Simulation summary

According to PBE0@PBE, the (100) surface of SiGe in Ama2 (3.9 Å film, hydrogen-capped) has a computed electronic band gap of 3.5 eV. Experiment gives Si0.5Ge0.5 (alloy, amorphous) an optical gap of 1.45 eV (film, hydrogenated a-Si,Ge:H, about 50 at.% Ge, glow discharge, Tauc plot).